Calculated properties

In₆AlAs₂Bi₅ [Cm, #8] by PBEsol => density of states within about 0.4 eV of the Fermi energy 0.096 states/eV per atom
Nb₈TaZr₃ [R3m, #160], -0.5% biaxial strain in the (10-10) plane by HSE06 => density of states within about 0.4 eV of the Fermi energy 1.288 states/eV per atom, strain energy per atom 0.354 meV/atom, mean in-plane stress (negative in compression) -0.580 GPa
ZrUCsTe₅ [Pmma, #51], +2.25% shear strain between [001] and [010] by PBEsol+SOC => density of states within about 0.4 eV of the Fermi energy 0.832 states/eV per atom, maximum site-projected spin moment 1.439 Bohr magnetons, largest orbital moment magnitude on any atom 2.140 Bohr magnetons
Y₅O₇ [C2/m, #12], +3% uniaxial strain along [010] by WC => density of states within about 0.4 eV of the Fermi energy 0.155 states/eV per atom
Ga₂Sb₄N₃P₃ [P3m1, #156] by rVV10 => density of states within about 0.4 eV of the Fermi energy 0.371 states/eV per atom
Pb₂AgCu₃Te₆ [P1, #1], +3% uniaxial strain along [001], other dimensions held by HSE06 => density of states within about 0.4 eV of the Fermi energy 0.214 states/eV per atom, strain energy per atom 5.910 meV/atom, uniaxial stress σ (positive in tension) 1.977 GPa
URe2 [Cmcm], +2% biaxial strain in the (001) plane by TASK => density of states within about 0.4 eV of the Fermi energy 1.419 states/eV per atom
TaB12 [Fm-3m] by BEEF-vdW => density of states within about 0.4 eV of the Fermi energy 0.128 states/eV per atom, Voigt–Reuss–Hill shear modulus 178.4 GPa, modulus of elasticity (Hill average) 430.3 GPa, C11 391.8 GPa, C12 169.8 GPa, C44 245.3 GPa